Calculated properties

Crystal, Symmetry, Functional, Density [g/cm3], Mean nearest-neighbor separation [Å], Unit-cell parameter a [Å], Lattice constant c [Å], Mean S–neighbor distance (3 nearest neighbors) [Å]
ZrTaSTe3, No. 156, r2SCAN+D3(BJ), 7.065, 2.733, 3.759, 13.20, 2.551